First-principles data

Crystal  Symmetry  Case  Functional  Remark  Result
MFM capacitor at 0 V (ferroelectric: tetragonal P4mm PbTiO3 (001), both electrodes: Pd (001))  -  16 cation planes thick, ending in TiO2 below and PbO above, fcc Pd strained to fit the film, abrupt single-domain model, polarized toward the top interface, at the interface that the polarization points toward  r²SCAN+rVV10  not checked against measurements  interlayer spacing between the last cation layer of the film and the first electrode layer 2.49 Å; electrode rumpling (first atomic layer) 0.20 Å; areal Bader charge density of the nearer half of the electrode -1.62 e/nm²; mean Bader charge q_Bader of the film's outermost O -1.16 e; z(outermost O) − z(outermost cations) in the film (z pointing outward) -0.43 Å
hydroxylated (-111) face of monoclinic-phase HfO2 bearing 2.3 terminal and 2.3 bridging OH groups per square nanometer  -  C atom (in C8H11O2Si; bonded to 2 C and Si) of the adsorbed product of the step O-H* + SiPh(OMe)3 → O-SiPh(OMe)2* + MeOH, adsorbate coverage of 0.76 per nm²  r²SCAN ΔSCF on r²SCAN+rVV10 geometries  its lab check passed, but had no case like this; the product may have lower forms  C 1s core-level binding energy (CLBE, from the surface's pre-adsorption vacuum level, aligned to one measured peak) 288.68 eV
gas-phase reaction Ru(chd)(CO)2 + B(OH)(OSiH3)2 → RuH(OB(OSiH3)2)(chd)(CO)2  -  second reactant: a molecular model of boron's hydroxyl; surface modeled: silica; chd: 1,3-cyclohexadiene  r²SCAN-D4//ωB97X-D3(BJ)  not checked against measurements  enthalpy of activation at 298 K (singlet pathway, from separated reactants) 65.8 kJ mol⁻¹
2×1-reconstructed (100) face of germanium with one hydrogen atom chemisorbed on every dimer atom  -  band of the rock of CH3 bonded to C (mixed with the rock of CH2 bonded to C and N; the 3rd highest in wavenumber of 4 such; one mode per cell) at the reacting site after the step Ge-H* + Hf(NEtMe)4 → Ge-Hf(NEtMe)3* + HNEtMe, 1.3 nm² supercell  r²SCAN+rVV10  not checked against measurements; this method's intensities are noisy on Si and Ge, and weak ones by twofold or more; the product may have lower forms  IR intensity per cell from the dynamic dipole normal to the surface 0.4 km/mol
Cu2O  Pn-3m  Cd on Cu's site  G0W0 from r²SCAN + r²SCAN relaxation energies  spin-orbit coupling matters here, and is left out; a doubtful quasiparticle; not converged with the cell's size; not checked against measurements  transition level ε(1-/0) measured from the VBM 1.54 eV
reaction of adsorbed cyclo[C(C(CH)(CH3))CHCHC(CH3)CHCH] with adsorbed O to adsorbed cyclo[C(C(CH)(CH3))CHCHC(CH2)CHCH] and OH on Ru(10-11)  -  -  harmonic transition-state theory on rev-vdW-DF2  this method missed its lab check on barriers  log10 of the site-normalized forward rate constant in s⁻¹ at unit coverages, 200 °C 2.9; log10 of the site-normalized forward rate constant in s⁻¹ at unit coverages, 300 °C 4.6; log10 of the site-normalized forward rate constant in s⁻¹ at unit coverages, 400 °C 5.8; base-10 logarithm of the per-site reverse rate constant in s⁻¹ at 300 °C and unit coverages 4.4
the aqueous cleavage of the Ge-H bond of Ge(SiH3)(OH)2-H (a cluster model of SiGe) by HF  -  3 further explicit waters, etchant at 1 mol/L, direct path with no adduct  ωB97M-V/SMD//B3LYP-D4  this method missed its lab check  Eel(reactant complex) − Eel(separated reactants) -37.3 kJ mol⁻¹; electronic energy of the transition state relative to the separated reactants (Ge-F forms, Ge-H breaks and H transfer) 63.3 kJ/mol; ΔE_elec of the product complex vs. separated reactants -50.3 kJ mol⁻¹
2H-MoS2 (P63/mmc) with a substitutional Ta_Mo density of 3.7×10²⁰ cm⁻³ (2% of the Mo sublattice)  -  regular array of neutral impurities in a bulk layered crystal clamped at its undoped r2SCAN+rVV10 lattice  r²SCAN on r²SCAN+rVV10 geometries  not checked against measurements  SOC-induced change in E_VBM − EF (undoped host, rigid-band approximation, same hole concentration) 0.000 eV
the gas-phase dissociation LiF → Li + F  -  -  B2GP-PLYP-D3(BJ)//ωB97X-D3(BJ)  not checked against measurements  bond dissociation energy at 0 K 5.82 eV
[Zn(C6H5O7)(H2O)3]⁻ anion in water  -  octahedral, singlet, ligand bound by 1 alcohol OH and 2 carboxyl O, protonated at coordinated alcohol O; ligand, in any protonation state: citrate  ωB97M-V/SMD//B3LYP-D4 with no outer waters  -  HOMO energy -9.564 eV; LUMO energy (may be a diffuse state) 0.478 eV; solvation free energy (continuum model) -486.9 kJ mol⁻¹; μ about the COM 26.85 D
zinc-blende boron phosphide  -  Ta substitutional on B, neutral defect with 2 unpaired electrons  r²SCAN + T-matrix  not checked against measurements; leaves out scattering by the defect's spin or reorientation  resonance frequency for phonon scattering 2.6 THz
alpha-quartz SiO2  P3221  As on Si's site next to interstitial O, charge -1  r²SCAN  -  q_Bader(O) for one atom 3.0 Å from the defect center -1.61 e; q_Bader(O) for one atom 3.1 Å from the defect center -1.60 e; q_Bader(O) for one atom 3.2 Å from the defect center -1.60 e; q_Bader(O) for one atom 3.3 Å from the defect center -1.61 e; q_Bader(O) for one atom 3.4 Å from the defect center -1.62 e; average Bader charge of 2 Si atoms 3.9 Å from the defect center 3.22 e
interfacial Ge dangling bond (Si₂Ge back-bonds) at SiO2 on unstrained Si0.25Ge0.75(001)  -  0.9 Å deep in Si0.25Ge0.75, measured from interface 1  r²SCAN  one site in one model; shallow levels aren't counted  stable charge state at the VBM of Si0.25Ge0.75 0.00 e; lowest-energy charge state with the Fermi level at the Si0.25Ge0.75 CBM -1 e
YCo2Si2  I4/mmm  -  RPBE  not checked against measurements  λep 0.186; transport electron-phonon coupling constant λtr along a 0.199; c-axis transport electron–phonon coupling constant 0.209; logarithmically averaged phonon energy ħω_log 24.6 meV
Cl substituting for Al at the coincidence interface of Al3Sc(111) with Si-terminated 3C-SiC(111)  -  one solute atom per 1.16 nm², matched at 4:13 surface cells, rotated by 13.9°, SiC strained by 4.1% and 4.1%  GGA-PBEsol  the same calculation in r2SCAN missed its lab check; an idealized interface, with no sites tried inside the SiC; the conductor would break within itself first  Rice-Wang change in cleavage work per impurity atom (negative when embrittling), impurity left on the Al3Sc side of the cleaved interface -1.49 eV
polar o-ZrO2 with 12.5% of the cations replaced by Sb and 3.12% of the O sites left vacant as compensation  -  0 GPa, one Zr28Sb4O62 quasirandom supercell, spatially uniform +P to −P switching, tetragonal pathway  GGA-PBEsol  the same calculation in r2SCAN+rVV10 missed its lab check; probably an upper bound; real films switch at far lower fields  intrinsic coercive field from the maximum slope of the switching path, forward 10.8 MV/cm; intrinsic coercive field from max. dE/dP along the path, backward switching 4.4 MV/cm
amorphous In-Ga-Zn-O (In:Ga:Zn = 1:1:2)  -  Zn atom (neighbours O at 2.04, 2.05, 2.17, 2.27 and 2.39 Å; H at 1.82 Å; nearest metal In at 3.10 Å; 1.82 Å from the defect) at interstitial H (charge -1; as H on metal; nearest metals Zn at 1.8 Å, In at 1.9 Å, Zn at 2.9 Å, Ga at 3.0 Å and Zn at 3.2 Å)  HSE06 on r²SCAN geometries  such values missed their lab check; a learned potential made the glass; usually not the lowest form at this charge; the sign means little, as η is near 1  ⁶⁷Zn quadrupole coupling C_Q (eQV_zz/h) -11.7 MHz; quadrupole asymmetry parameter η 0.92
a-Al2O3 slab with 7.2 surface OH per nm²  -  MoOCl4 adsorbed on a full inhibitor layer of bis(dimethylamino)dimethylsilane (bound by SiMe2(NMe2)2 + H* → SiC4H12N* + C2H7N; 1.8 per nm²), 1.11 nm² surface unit cell  transition-state theory on optB88-vdW//r²SCAN+rVV10  not checked against measurements; one patch of a glass that a learned potential made; the slab has a lower form; with estimated vibrations  activation energy for molecular desorption from the Arrhenius equation at 400 °C 0.77 eV; log10 k_des (k_des in s⁻¹) for desorption of the intact molecule at 250 °C 9.1; log10 k_des (k_des in s⁻¹) for desorption of the intact molecule at 400 °C 10.8; log10 k_des (k_des in s⁻¹) for desorption of the intact molecule at 550 °C 11.9
α-PbO2-type TiO2 with 1 B for Ti and 1 F for O in 8 formula units  -  lowest arrangement found, stress-free  HSE06 on r²SCAN+rVV10 geometries  the same calculation in r2SCAN+rVV10 missed its lab check; these methods wrongly put other TiO2 phases below rutile; the α-PbO2-type cell's phonons weren't tested  energy with the rutile phase taken as zero 22.8 meV per formula unit
gas-phase reaction Ti(NEt2)4 + HF → TiF(NEt2)3 + HNEt2  -  -  ωB97M-V//PBE0-D3(BJ)  not checked against measurements; the reactants first form a complex; the barrier from the reactants' complex may be much higher  HTS − ΣH(separated reactants) at 298 K, one step -42.3 kJ mol⁻¹; Gibbs free energy of activation at 298 K and 1 bar (one step, relative to separated reactants) 8 kJ mol⁻¹; Gibbs free energy of activation at 500 K and 1 bar (one step, relative to separated reactants) 42 kJ mol⁻¹; Gibbs free energy of activation at 700 K and 1 bar (one step, relative to separated reactants) 76 kJ mol⁻¹
zinc oxide (ZnO)  -  Si substitutional on Zn, q = +2, defect density 1×10²⁰ cm⁻³, RTA at 300 K, without phonon-carrier scattering  HSE06 (partly with r²SCAN force constants) + T-matrix and Boltzmann transport  the same calculation in r2SCAN missed its lab check on dopants that give free carriers; the defect's scattering is probably a little low  phonon frequency f_50 at 50% of the accumulated κph 1.7 THz; cutoff phonon mean free path for 50% accumulation of κ_lat 200 nm
thermal ALD of Mo on Mo(110) from MoCl4, then AlH3(N(CH3)3)  -  doses: 10 Pa for 2 s then 100 Pa for 10 s, with 5 s purges  a mean-field microkinetic model on optB88-vdW//rev-vdW-DF2 (worse than guessing on published processes)  this model missed its lab check; saturation is unsure, as dense layers rebuild the surface; the cycles deposit an excess of the co-reactant's metal, off the film's composition, with solid C favoured; the co-reactant alone keeps depositing its own metal  net per-cycle Mo growth at 300 °C 23 atoms/nm²; net per-cycle Mo growth at 400 °C 22 atoms/nm²
cadmoselite (cadmium selenide)  -  Si substitutional on Cd  r²SCAN+rVV10 with HSE06 band edges  a further charge may be stable  maximum stable charge state 2 e; lowest stable charge state 1 e
Li3Al2  No. 166  r²SCAN geometry  LAK  -  areal ballistic conductance for transport normal to the (0001) plane 0.405 ×10¹⁵ S/m²; areal ballistic conductance for transport normal to the (10-10) plane 0.446 ×10¹⁵ S/m²; areal ballistic conductance for transport normal to the (11-20) plane 0.438 ×10¹⁵ S/m²; areal ballistic conductance for transport normal to the (10-11) plane 0.434 ×10¹⁵ S/m²